Simulation summary

| Crystal | System | Method | Remark | C_Q (e²qQ/h) of ¹⁷O [MHz] | Asymmetry parameter of the nuclear quadrupole interaction |
|---|---|---|---|---|---|
| a-InGaZnO₄ | O atom (bonded to 1 Ga and 2 Zn; to 1 Ga and 3 Zn without the defect; 2.83 Å from the defect) at interstitial H (charge -1; as H on metal; nearest metals Ga at 1.6 Å, Zn at 1.8 Å, Zn at 2.9 Å, Ga at 3.1 Å and Zn at 3.5 Å) | r2SCAN | such values missed their lab check; a learned potential made the glass; usually not the lowest form at this charge; includes a lasting rearrangement of the glass | 4.92 | 0.74 |